We ran r2SCAN+D3(BJ) on C5H3Cl2HgI2Bi in C2/c, monoclinic and found that its formation energy is -0.02 eV per atom.
When Sr2NbO4 in I4/mmm, tetragonal is calculated with DFT-r2SCAN, the formation energy is -3.04 eV per atom.
We ran LAK on TiPdNiGa in F-43m and found that its formation energy is -0.48 eV per atom.
We ran DFT-PBEsol on Ba2Pd2TeSeO12 in C2, monoclinic and found that its formation energy is -1.36 eV per atom.
We ran WC on AgBiSiSe4 in C2, monoclinic (atomic ordering with C2 symmetry) (remark: doubtful: it includes the strain energy of another functional's geometry) and found that its formation energy is -0.23 eV per atom.
We ran DFT-r2SCAN on Mn4C2PSe in P-6m2, hexagonal and found that its formation energy is -0.16 eV per atom.
When SnSc2Se2Te2 in P1 is calculated with DFT-r2SCAN, the formation energy is -1.15 eV per atom.
We ran BEEF-vdW on ordered Mg0.2Hg0.8S0.4Se0.6 in R3m, rhombohedral and found that its formation energy is -0.33 eV per atom.
We ran DFT-HSE06 on FrKNaAs in P-3m1, trigonal and found that its formation energy is -0.38 eV per atom.
When ordered HfSe0.5S0.5 in P-3m1, trigonal is calculated with DFT-r2SCAN, the formation energy is -1.37 eV per atom.
When Ti4C5 in I4/m, tetragonal is calculated with DFT-PBEsol, the formation energy is -0.05 eV per atom.
When C25H23NO in C2, monoclinic is calculated with PBEsol+D3 (remark: doubtful: it includes the strain energy of another functional's geometry), the formation energy is -0.01 eV per atom.
When LuPd3Au in P-1, triclinic is calculated with r2SCAN-L (remark: doubtful: it includes the strain energy of another functional's geometry), the formation energy is -0.63 eV per atom.
We ran optB86b-vdW on potassium cobalt fluoride (KCoF3) in P4/mmm, tetragonal and found that its formation energy is -2.31 eV per atom.
When ψ-Au3In2 is calculated with DFT-HSE06 (remark: doubtful: it includes the strain energy of another functional's geometry), the formation energy is -0.20 eV per atom.
When Cs3VTe4 in I-43m, cubic is calculated with PET-OMAD-S (machine-learned potential), the formation energy is -0.71 eV per atom.
We ran rVV10 on C7H6As2 in P2_1, monoclinic and found that its formation energy is 0.06 eV per atom.
We ran PET-OMat-S (machine-learned potential) on B6NSb5 in Pmm2, orthorhombic and found that its formation energy is 0.50 eV per atom.
When FePd in R-3m is calculated with SevenNet-l3i5 (machine-learned potential), the formation energy is -0.05 eV per atom.
We ran rev-vdW-DF2 on Cu2SnGeS6 in R3 and found that its formation energy is -0.26 eV per atom.
When Cr2NiB2 in Immm is calculated with MACE-MPA-0 (machine-learned potential), the formation energy is -0.36 eV per atom.
We ran mBEEF on LaCuCoP2 in I-4m2, tetragonal (remark: doubtful: it relaxed to a cell whose proportions differ from the given one's by over 8%) and found that its formation energy is -0.77 eV per atom.
We ran DFT-HSE06 on TiRu2Al5 in Cm and found that its formation energy is -0.41 eV per atom.
When TiPdPt6 in C2/m, monoclinic is calculated with DFT-HSE06 (remark: doubtful: it includes the strain energy of another functional's geometry), the formation energy is -0.54 eV per atom.